Calculated properties

Zr6N5O (C2/m) by MACE-MPA-0 (machine-learned potential) → lowest ω_opt(Γ) (< 0 if imaginary) 111.0 cm⁻¹
tetragonal CaPd2GeSi (No. 107) by GGA-PBEsol → lowest ω_opt(Γ) (< 0 if imaginary) 104.9 cm⁻¹